Simulation summary

HSE06-D3(BJ)//r2SCAN+rVV10 run on hydroxylated α-Al2O3(0001), with 15.3 bridging OH per nm², reaction O-H* + (O)2Ti(OiPr)2* → (O)3Ti(OiPr)* + iPrOH (later ligand exchange; following O-H* + Ti(OiPr)4 → O-Ti(OiPr)3* + iPrOH and then O-H* + O-Ti(OiPr)3* → (O)2Ti(OiPr)2* + iPrOH; the grafted Ti is bonded to two O and one OH of the surface), 1.37 nm² cell finished: lowest unoccupied energy level of the product slab with respect to vacuum, without any gaseous by-product = -0.75 eV
ωB97M-V/SMD//B3LYP-D4 run on third transition state in the aqueous oxidation of the Si-H bond of Si(OH)-H on an edge of a ten-atom cage cut from silicon and capped with H, as on a (100) face (a cluster model of silicon) by H2O2 with HCl, 3 further explicit waters, etchant at 1 mol/L, its parts already together, multistep oxidation; at this point: H-O forms, Si-H breaks, O-O breaks and 2 H transfers finished: Si-H Wiberg bond order (bond to the leaving group) = 0.67, partial charge on the central Si from IAO population analysis = 0.80 e, IAO charge on the leaving H = -0.17 e
r2SCAN run on In2O3 (amorphous), In atom (bonded to 5 O and 1 H; to 5 O without the defect; 2.00 Å from the defect) at interstitial H (charge -1; as H on metal; nearest metals In at 1.8 Å, In at 2.0 Å, In at 3.1 Å, In at 3.2 Å and In at 3.2 Å) (remark: not checked against measurements; a learned potential made the glass; usually not the lowest form at this charge; without the cell's charged background, about 0.2 eV higher per unit of positive charge; with the core hole its sign may differ) finished: initial-state In 1s core-level shift (CLS) from the mean In binding energy in the defect-free film = -0.09 eV, In 1s binding energy shift in the initial-state approximation, relative to the same atom without the defect = -0.24 eV
r2SCAN+rVV10 run on low-cristobalite SiO2(101) (single-silanol coverage: 4.9 nm⁻²), gain peak (mostly the O-H stretch of hydrogen-bonded OH bonded to Si) in the infrared difference spectrum (after less before, reacting groups only, field normal to the surface, 20 cm-1 line width) of the step O-SiMe3* + AlCl3 → O-AlCl2* + SiMe3Cl (earlier: SiMe3(NMe2) binds at O-H and loses NMe2 as HNMe2), lateral cell size 1.6 nm² (remark: such values missed their lab check in r2SCAN+rVV10; the product may have lower forms) finished: harmonic frequency ω = 3609 cm^-1